First-principles data

[DD-PBE0 on HSE06 geometries] low quartz (SiO2), B_{Si}–Mg_{Si} complex, charge 0, spin 1/2, about C1 symmetry, nucleus: Si with 4 O at 1.57 to 1.66 Å, 4.27 Å from the atom with the most spin (remark: the isotropic part lacks core polarization): isotropic hyperfine constant a(²⁹Si) = -0.40 MHz, ²⁹Si anisotropic hyperfine parameter b (with A∥ = a + 2b) = -0.24 MHz
[HSE06 on r²SCAN+rVV10 geometries] a CuInP2S6-type monolayer of CuInP2S6, at -4% biaxial strain, relaxed from a polar start, dipole pointing up (remark: not checked against measurements): computed band gap Eg = 3.0 eV
[LAK on r²SCAN geometries] In-Ga-Zn oxide (amorphous, 2:2:1 metal atomic ratio), O atom (neighbours Ga at 1.88 Å (which has 4 O), Ga at 1.90 Å (5 O), Zn at 2.03 Å (5 O); H at 2.10 Å; 2.1 Å from the defect) at interstitial H (charge 0; as H on metal; nearest metals Zn at 1.7 Å, Ga at 1.9 Å, In at 2.9 Å, Ga at 3.1 Å and In at 3.1 Å) (remark: a learned potential made the glass; the structure isn't a minimum in HSE06; this form is never the stable one in HSE06): s-channel spin population in the atom's projector augmented-wave sphere = 0.007 electrons, p-orbital spin population in the atom's PAW sphere = 0.147 electrons
[r²SCAN+rVV10] hydroxylated monoclinic HfO2(001), with 7.6 bridging OH per nm², etch step *Hf + *OH + HCl(g) + H2O(g) → *Hf-Cl + H2O(g) + H2O(g) (HCl turning OH into H2O, with H2O as the proton's relay), 1.06 nm² cell (remark: not checked against measurements; a better way to the gas may need less; no saddle was found): overall activation energy with desorption included, taken as the largest climb from any state to a later one = 2.12 eV
[PBEsol] Mn on the Al site at the Σ3 (111)[1-10] symmetric tilt grain boundary of CsCl-type RuAl, with 1.62 solute atoms per square nanometre (remark: the solute's site lies off the boundary plane): Mn impurity moment = 2.68 μB
[RPBE//rev-vdW-DF2] Rh(CH2CHCH2)(CO)2(ads) → Rh(CO)2(ads) + CH2CHCH2(ads) on Rh(111) (remark: DFT didn't follow the whole path): forward activation barrier from the adsorbed reactant = 0.93 eV, apparent activation energy relative to the gas-phase reactant = -0.70 eV
[r2SCAN] SnO2 (P42/mnm) with Ge on 3.12% of the Sn sites (8.6×10²⁰ cm⁻³), periodic array of neutral dopants, at the undoped r2SCAN lattice, no spin-orbit coupling (remark: the same calculation in HSE06 missed its lab check): computed Δ(EC − EV) on doping for the host-like band edges = -0.104 eV
[r²SCAN with half a core hole] amorphous InGaZnO4, O atom (neighbours Ga at 1.81 Å (which has 4 O), Zn at 1.86 Å (3 O), Zn at 2.03 Å (4 O); 3.14 Å from the defect) at an O vacancy (charge 0; the missing O was bonded to 1 In, 1 Ga and 1 Zn; nearest metals In at 1.6 Å, Ga at 1.7 Å, Zn at 2.2 Å, Zn at 3.0 Å and Ga at 3.6 Å) (remark: such values missed their lab check; a learned potential made the glass): E_onset(with defect) − E_onset(without defect) for the same atom's O K-edge absorption = -0.48 eV, defect-induced shift of the same atom's O K-edge absorption centroid = 0.05 eV
[HSE06-D3(BJ) on r²SCAN+rVV10 geometries] one S atom on free-standing graphene with a six-atom hole (one ring) whose 6 rim atoms are replaced by N, where it lands (remark: the spin state depends on the k-mesh): total spin magnetic moment = 2 μB
[rev-vdW-DF2] BOC(CH3)(CHC(CH3)(O)) adsorbed on Ru(0001) (remark: this method missed its lab check; some starts fell apart, so it may be short-lived): ΔE_form (ref. BH3(g), H2O(g), CH4(g), H2(g)) = 1.93 eV
[ωB97M-V//ωB97X-D3(BJ)] gas-phase dissociation HiPr-fmd⁺ → (CH3)2CHNCHNH + iPr⁺, parent molecule: N,N'-diisopropylformamidine (remark: not checked against measurements): D(0 K) = 2.81 eV
[rev-vdW-DF2] reaction RuCp2* → Ru(cyclo[CCHCHCHCH])(Cp)* + H* on Ru/Si-terminated CsCl-type RuSi(110) (remark: this method missed its lab check; the barrier may be too low, as DFT didn't follow the whole path): forward activation barrier from the adsorbed reactant = 0.32 eV, apparent activation energy relative to the gas-phase reactant = -0.28 eV